Calculated properties

Co1 La2 Ni1 O6 (R-3) by HSE -> average volume per atom 11.3 Å³ per atom
high-temperature clinoenstatite (MgSiO3) (C2/c) by r2SCAN (on a learned potential's structures, which DFT didn't relax again where its forces were small, with any size correction from that potential's own relaxations) -> copper interstitial migration energy along the most favorable pathway 0.271 eV
Ce2 Co3 Ru1 (R-3m) by r²SCAN -> average volume per atom 16.1 Å³ per atom
Cu2 Se2 Sn1 Te2 Zn1 (C2) by HSE -> average volume per atom 26.2 Å³ per atom
Ba3 S7 U1 (Imm2) by r²SCAN (remark: the magnetic order is undecided) -> magnetic moment 0.18 Bohr magnetons per atom
Ca7 Mg1 O32 Sr24 (R3m) by PBE0 -> calculated band gap 5.70 eV
Hf1 O12 P4 (Pbcn) by r²SCAN -> magnetic moment 0.00 Bohr magnetons per atom
MnVOF5·4H2O (P21) by r2SCAN+U+rVV10 -> E_f -1.79 eV atom⁻¹
Hf1 O4 Sn1 (P2/c) by r²SCAN -> ρ 8.27 g/cm³, energy relative to competing phases 31 meV/atom, cohesive energy 6.30 eV atom⁻¹
Ca2 O4 Pt1 (Cmmm) by r²SCAN -> magnetic moment 0.00 Bohr magnetons per atom
Ga2 In1 Pd3 (P6/mmm), (0001) face by r²SCAN -> γ_surf 1.15 J/m2
ZrNbN (P4/nmm), (110) surface by r²SCAN -> vacuum work function 3.70 eV
O4 Rb2 Zn3 (C2/c), (1 1 0) face by r²SCAN -> γ_surf 0.42 J/m2
Ru1 Si5 Sn18 Zr30 (R-3m) by r²SCAN -> ρ 7.38 g/cm³, energy relative to competing phases 6 meV/atom, cohesive energy 5.55 eV atom⁻¹, D(E_F) 0.54 per eV per atom
Zr4RuTe4 (I4/m), no spin by r²SCAN -> average volume per atom 24.6 Å³ per atom
Ir1 S4 (C2/m), neutral vacancy on the iridium sublattice (V(Ir)), Ir-rich by r²SCAN -> formation energy 2.99 eV
Cl1 Ga1 Se1 (Pnnm) by the RPA on parting layers (on PBEsol's orbitals, with r2SCAN+rVV10's spacing and relaxation) -> E_exf (RPA) 11.5 meV/Å^2
Au2 Pt3 (R-3m) by r²SCAN -> elongation of the equilibrium crystal habit 1, Wulff shape flatness 1.07, surface energy weighted by Wulff facet area fractions 1.352 J/m2, formation energy of a 5-nanometer particle 0.210 eV atom⁻¹, Wulff shape sphericity Ψ 0.92
C4 Ta3 Zr1 (Cmmm) by r²SCAN -> magnetic moment 0.00 Bohr magnetons per atom
Ga2 S1 Si1 (I-42d), (1 0 1) face by r²SCAN -> γ_surf 0.83 J/m2
In3GaO6 (R-3), interstitial H by a hydrogen-like model (on r2SCAN's band mass) (remark: a hydrogen-like estimate) -> donor CTL below the CB minimum 0.02 eV, deepest defect level measured from the nearest band edge 0.02 eV
As1 P1 Si1 Zn1 (I2_12_12_1) by r2SCAN, harmonic -> lowest zone-centre optical mode frequency calculated with r2SCAN (negative if imaginary) 93 cm⁻¹, highest Γ-point phonon frequency without LO-TO splitting (r2SCAN) 464 cm⁻¹, lowest r2SCAN phonon frequency at zone-boundary points q = G/2 (negative if imaginary) 72 cm⁻¹, frequency of the most unstable phonon mode from r2SCAN (negative, or 0 if all modes are stable) 0 cm⁻¹, ω_max (r2SCAN) 480 cm⁻¹, phonon DOS centroid (r2SCAN) 251 cm⁻¹
ordered GaSb0.25As0.75 (P-43m), (1 0 0) face by r2SCAN+rVV10 -> γ_surf 0.99 J/m2
Cu2 Ge1 Hg1 S1 Se3 (Cm) by HSE -> calculated direct gap E_g^dir 0.65 eV